Simulation summary

Calculations on YRu2Si2 in I4/mmm (no spin) with DFT-r2SCAN yield a density of 6.97 g/cm³, a cohesive energy of 6.18 eV/atom and a states at Fermi level of 0.421 per eV per atom.
With DFT-r2SCAN, we obtain for orthorhombic Bi2SiO5 in Cmc21 a density of 7.82 g/cm³, an energy above competing phases of 11 meV/atom and a cohesive energy of 4.91 eV/atom.
Calculations on RhAsSe in Pbca with DFT-r2SCAN yield a density of 7.87 g/cm³, an energy above competing phases of 17 meV/atom and a cohesive energy of 4.26 eV/atom. In experiments on RhAsSe (pyrite-type derivative), the density is 8.16 g/cm³ (298 K, X-ray density).
With DFT-r2SCAN, we obtain for TbYAl in Pnma (no spin) a density of 5.71 g/cm³ and a states at Fermi level of 0.777 per eV per atom.
Calculations on Chevrel phase CaMo6Se8 with DFT-r2SCAN yield a density of 6.53 g/cm³, an energy above competing phases of 6 meV/atom, a cohesive energy of 4.57 eV/atom and a states at Fermi level of 0.55 per eV per atom.
With r2SCAN+rVV10, we obtain for Ag2TiO3 in C2/c a density of 6.67 g/cm³, an energy above competing phases of 11 meV/atom and a cohesive energy of 5.06 eV/atom.
With r2SCAN+U, we obtain for Na3Mn2SbO6 in C2/m a density of 4.69 g/cm³ and an energy above competing phases of -32 meV/atom.
Calculations on ordered CdSnAs1.5P0.5 in C2 with r2SCAN+rVV10 yield a density of 5.47 g/cm³, an energy above competing phases of 2 meV/atom and a cohesive energy of 2.96 eV/atom.
With r2SCAN+rVV10, we obtain for Mg5O(OH)8 in P-3m1 a density of 2.58 g/cm³, an energy above competing phases of 10 meV/atom and a cohesive energy of 4.43 eV/atom.
With DFT-r2SCAN, we obtain for LaThSi3 in Cmcm a density of 6.68 g/cm³, an energy above competing phases of 18 meV/atom, a cohesive energy of 5.48 eV/atom and a states at Fermi level of 0.54 per eV per atom.
Calculations on beta-ZnB4O7 with DFT-r2SCAN yield a density of 4.05 g/cm³, an energy above competing phases of 22 meV/atom and a cohesive energy of 6.26 eV/atom.
Calculations on C3H8S2 in P21/c with r2SCAN+D4 yield a density of 1.35 g/cm³ and an energy above competing phases of 68 meV/atom.
Calculations on Y2Te3 in Fddd with DFT-r2SCAN yield a density of 5.26 g/cm³, an energy above competing phases of -97 meV/atom and a cohesive energy of 4.71 eV/atom.
With DFT-r2SCAN, we obtain for Zr3Mn4Si4 in Immm a density of 5.87 g/cm³, an energy above competing phases of 33 meV/atom, a cohesive energy of 5.09 eV/atom and a states at Fermi level of 0.40 per eV per atom.
With DFT-r2SCAN, we obtain for LiSm2Rh2 in Immm a density of 8.34 g/cm³, an energy above competing phases of 2 meV/atom and a states at Fermi level of 0.50 per eV per atom.
With DFT-r2SCAN, we obtain for YFe4Al8 in I4/mmm a density of 4.62 g/cm³, an energy above competing phases of -28 meV/atom, a cohesive energy of 4.34 eV/atom and a states at Fermi level of 0.48 per eV per atom.